Calculated properties

He + Ne system (two neutral atoms in free space), lowest electronic state found, relative to the separate atoms by scalar-relativistic r2SCAN (remark: this method missed its lab check on noble gases' repulsion below 80 eV) => interaction energy (0.25 Å apart) 328.9 eV, interaction energy (0.3 Å apart) 218.0 eV, interaction energy (0.35 Å apart) 150.9 eV, interaction energy (0.4 Å apart) 109.0 eV, interaction energy (0.45 Å apart) 82.14 eV, interaction energy (0.5 Å apart) 64.49 eV
trigonal Al<sub>3</sub>Ni<sub>2</sub> in P-3m1 by r2SCAN => lattice constant a 4.002 Å, lattice constant c 4.866 Å; vs experiment: a = 4.036, c = 4.9 Å (Al3Ni2 type)
ion-pair production in the gas phase (e + TeI<sub>2</sub> → TeI⁺ + I⁻ + e) by B2GP-PLYP-D3(BJ)//ωB97X-D3(BJ) (remark: not checked against measurements) => thermochemical threshold energy at 0 K 6.95 eV
polar orthorhombic ZrO<sub>2</sub> whose cation sites are 3.12% Al and 3.12% Gd, with 1.56% of the O sites vacant to compensate, stress-free, one quasi-random Zr30AlGdO63 cell, uniform polarization reversal with oxygen crossing the cation planes, through Pbcm by r2SCAN+rVV10 (remark: this method missed its lab check; real films switch at far lower fields) => intrinsic coercive field from the path's steepest slope (forward) 11.9 MV/cm, intrinsic coercive field from the path's steepest slope (backward) 11.7 MV/cm
amorphous In-Ga-Zn oxide (In:Ga:Zn = 2:1:1), O atom (bonded to 2 In and 1 Ga; to 3 In and 1 Ga without the defect; 3.40 Å from the defect) at an O vacancy holding two H (charge +2; as one H on metal and a hydroxyl; the missing O was bonded to 2 Ga and 1 Zn; nearest metals Ga at 1.8 Å, Ga at 1.9 Å, Zn at 2.1 Å, Ga at 2.5 Å and Ga at 3.7 Å) by HSE06 on r2SCAN geometries (remark: such values missed their lab check; a learned potential made the glass) => quadrupole coupling C_Q of ¹⁷O -4.34 MHz
CCHCHCHCHC_ads → CHCHCHC_ads + CHC_ads step on the Ru/Si-terminated surface of CsCl-type RuSi(110) by harmonic transition-state theory on RPBE//rev-vdW-DF2 => log10 of the forward rate constant in s⁻¹ (200 °C) -1.0, log10 of the forward rate constant in s⁻¹ (300 °C) 1.5, log10 of the forward rate constant in s⁻¹ (400 °C) 3.3, log10 of the backward rate constant in s⁻¹ (300 °C, per site at unit coverages) 8.9
hexagonal GaN, Au substitutional on Ga (Au<sub>Ga</sub>), net spin 2 μB at charge 0 and 1 μB at charge -1 by DD-r2SCAN (remark: such barriers missed their lab check, and real ones can be far lower) => Marcus capture barrier (electron capture at charge 0) 1.18 eV, Marcus capture barrier (hole capture at charge -1) 0.97 eV
SiBr(CH3)3 adsorbed on W(110) by detailed balance with unit sticking on r2SCAN+rVV10//rev-vdW-DF2 (remark: the same calculation in rev-vdW-DF2 missed its lab check on binding energies) => log10 of the desorption rate constant in s⁻¹ (200 °C) 7.1, log10 of the desorption rate constant in s⁻¹ (300 °C) 8.6, log10 of the desorption rate constant in s⁻¹ (400 °C) 9.6
amorphous Ga-Zn-O with Ga:Zn = 1:1, O atom (neighbours Ga at 1.85 Å (which has 4 O), Zn at 1.98 Å (4 O), Zn at 2.05 Å (5 O); H at 2.24 Å; 2.24 Å from the defect) at interstitial H (charge 0; as H on metal; nearest metals Zn at 1.7 Å, Zn at 1.9 Å, Ga at 3.1 Å, Zn at 3.4 Å and Ga at 3.6 Å) by LAK on r2SCAN geometries (remark: a learned potential made the glass; the structure isn't a minimum in HSE06; this form is never the stable one in HSE06) => isotropic ¹⁷O hyperfine coupling -64.0 MHz, principal ¹⁷O hyperfine value (smallest in size) -31.0 MHz, principal ¹⁷O hyperfine value (middle in size) -31.0 MHz, principal ¹⁷O hyperfine value (largest in size) -130 MHz
Pca2_1 ZrO<sub>2</sub> (110) slab in vacuum (8 cation layers), polar axis c, 1×2 cell, bare by PBEsol on r2SCAN+rVV10 geometries (remark: not checked against measurements) => surface energy (mean of both faces) 1.53 J/m², energy relative to the bulk monoclinic (P21/c) phase 494.8 meV per cation, energy of the crystal that it was cut from relative to the bulk monoclinic (P21/c) phase 52.3 meV per cation, magnitude of the difference between its faces' vacuum levels 0.00 eV
gas-phase reaction Al(CH3CH(CH2)CH3)2(N(CH3)2) → AlH(CH3CH(CH2)CH3)(N(CH3)2) + CH3C(CH2)CH3 by optB88-vdW//PBE0-D3(BJ) (remark: the same calculation in ωB97M-V missed its lab check) => reaction enthalpy at 298 K 92.4 kJ/mol
C + Ti system (two neutral atoms in free space), lowest electronic state found, spin-unrestricted by scalar-relativistic r2SCAN => expectation value of S² (1.4 Å apart) 0.20
InGaZnO<sub>4</sub> in a low-density amorphous state at 5.53 g/cm³, O atom (neighbours Zn at 1.95 Å (which has 4 O), Zn at 1.95 Å (4 O), Zn at 2.02 Å (4 O), Zn at 2.04 Å (4 O); 3.45 Å from the defect) at an O vacancy (charge 0; the missing O was bonded to 1 In, 1 Ga and 1 Zn; nearest metals Zn at 1.4 Å, Ga at 1.7 Å, In at 1.9 Å, Zn at 2.8 Å and Zn at 3.4 Å), 1 eV broadening, energy scale calibrated to ZnO's measured peak by r2SCAN with a full core hole (remark: not checked against measurements; a learned potential made the glass) => peak cross-section of the O K-edge absorption (1st of 4 peaks) 1.12 Mb, peak cross-section of the O K-edge absorption (2nd of 4 peaks) 1.05 Mb, peak cross-section of the O K-edge absorption (3rd of 4 peaks) 0.63 Mb, peak cross-section of the O K-edge absorption (4th of 4 peaks) 0.45 Mb
the gas-phase reaction ZrCl(OH)3 → ZrCl(OH)2 + OH by PBE0-D3(BJ) => Zr-O distance to the leaving ligand in the reactant 1.913 Å, total Wiberg-Mayer bond order to the leaving ligand 1.03, relaxed force constant of the bond that breaks 323 N/m, Bader charge on the leaving ligand in the reactant -0.65 e, electronic dissociation energy to unrelaxed fragments 547 kJ/mol
amorphous Ga2O3, O atom (bonded to 3 Ga; 3.30 Å from the defect) at an O vacancy holding one H (charge -1; as H on metal; the missing O was bonded to 3 Ga; nearest metals Ga at 1.3 Å, Ga at 1.6 Å, Ga at 2.6 Å, Ga at 3.5 Å and Ga at 3.5 Å) by r2SCAN (remark: not checked against measurements; a learned potential made the glass; metals trap two of the electrons, and in HSE06 such forms are almost never as stable as charge +1; without the cell's charged background, about 0.2 eV higher per unit of positive charge; with the core hole its sign may differ) => initial-state O 1s binding-energy shift (relative to its element's mean in the defect-free film) -0.54 eV, initial-state O 1s binding-energy shift (relative to the same atom without the defect) -0.68 eV
hcp Ru(0001) / about 10 Å of melt-quenched Ta / hcp Ru(0001) junction, the lowest in energy of 3 small samples, listed from the bottom up, close-packed rows parallel by r2SCAN + Landauer transport (remark: this method missed its lab check on sharp joins of pure metals; a learned potential made the glass) => specific resistance 2.16 fΩ m², mean electron reflection probability 78.5 %, Landauer conductance per area 0.3635 ×10¹⁵ S/m²
cubic AlNi in Pm-3m, Pt solute, rich limits set by the pure elements or spontaneous vacancies, ignoring other compounds by optB86b-vdW on r2SCAN geometries (remark: the same calculation in r2SCAN missed its lab check) => equilibrium activation energy of diffusion by Ni vacancies, from its most stable site (Ni-rich) 3.88 eV, equilibrium activation energy of diffusion by Ni vacancies, from its most stable site (Al-rich) 2.65 eV
a-SiO<sub>2</sub> slab with 4.1 surface OH per nm², reaction OH* + triazole → C2H2N3* + H2O (triazole = 1,2,4-triazole), 1.45 nm² cell, gas at 10 Pa by transition-state theory on HSE06-D3(BJ)//r2SCAN+rVV10 (remark: r2SCAN+rVV10 missed its lab check on sticking probabilities; one patch of a glass that a learned potential made; the slab has a lower form) => Arrhenius activation energy of the reaction from the adsorbed state (250 °C) 1.43 eV, log10 of the rate constant of the reaction from the adsorbed state in s⁻¹ (250 °C) -2.4, log10 of the reverse rate constant in s⁻¹ (250 °C) 5.7, log10 of the reaction probability per collision (250 °C) -8.7
5-layer stack of MoS2 in AbA CaC AbA CaC AcA stacking, sites lettered from the bottom, anions in capitals by optB86b-vdW (remark: not checked against measurements) => valence band maximum relative to the vacuum above -5.472 eV, conduction band minimum relative to the vacuum above -4.501 eV
SiHOC(CH<sub>3</sub>)(CHC(CH<sub>3</sub>)(O))* → acac* + SiH* on Mo(321), acac: acetylacetonate by harmonic transition-state theory on optB88-vdW//rev-vdW-DF2 (remark: the same calculation in rev-vdW-DF2 missed its lab check on barriers; no saddle, as the path falls straight to the products) => log10 of the forward rate constant in s⁻¹ (200 °C) 13.0, log10 of the forward rate constant in s⁻¹ (300 °C) 13.1, log10 of the forward rate constant in s⁻¹ (400 °C) 13.1, log10 of the backward rate constant in s⁻¹ (300 °C, per site at unit coverages) 7.3
cubic PdCu in Pm-3m, glide on (110) with slip vector 1/2[1-11] by LDA on r2SCAN geometries (remark: not checked against measurements) => unstable stacking fault energy (also relaxed sideways) 493 mJ/m²
gas-phase reaction BiH2(SiMe3) → BiH + SiHMe3 by ωB97M(2)//PBE0-D3(BJ) (remark: not checked against measurements; spin-orbit coupling is treated only roughly) => reaction enthalpy at 298 K 41.2 kJ/mol
wurtzite GaN with Sb on 25% of the cation sites, stress-free, one quasi-random Ga36Sb12N48 cell, single domain by r2SCAN (remark: not checked against measurements) => elastic constant C11 224 GPa, elastic constant C12 100 GPa, elastic constant C13 100 GPa, elastic constant C33 279 GPa, elastic constant C44 69 GPa
ion-pair production in the gas phase (e + HCOCl → HCO⁺ + Cl⁻ + e) by PBE0-D3(BJ)//ωB97X-D3(BJ) (remark: not checked against measurements) => thermochemical threshold energy at 0 K 8.47 eV